First-principles data

At the MACE-MPA-0 (machine-learned potential) level, ordered PtGe$_{0.5}$Si$_{0.5}$ (Pmn2$_{1}$) shows a K$_{0}$ of 171 GPa.

According to SevenNet-0 (machine-learned potential), ordered AgIn$_{0.5}$Ga$_{0.5}$Se$_{2}$ (P222$_{1}$) (2 + 2 superlattice) has a K$_{0}$ of 44 GPa.

At the SevenNet-l3i5 (machine-learned potential) level, V$_{2}$TaTiC$_{4}$ (P2/m) (1 + 1 superlattice) shows a K$_{0}$ of 292 GPa.

Experimentally, Si (Fd-3m) has a bulk modulus of 98 GPa (isothermal). At the LAK level, diamond cubic silicon (Fd-3m) shows a K$_{0}$ of 97 GPa.

According to LDA, CaPbSn2F4I4 (P4mm) (1 + 1 superlattice) has a K$_{0}$ of 32 GPa.

At the PBEsol level, MgZnCd2O4 (P-4m2) (1 + 1 superlattice) shows a K$_{0}$ of 118 GPa.

At the PET-OMat-S (machine-learned potential) level, Zn4S2TeSe (P-4m2) (1 + 1 superlattice) shows a K$_{0}$ of 57 GPa.

According to PET-MAD-S 1.6 (machine-learned potential), ordered ThNBr$_{0.5}$Cl$_{0.5}$ (P4mm) (1 + 1 superlattice) has a K$_{0}$ of 63 GPa.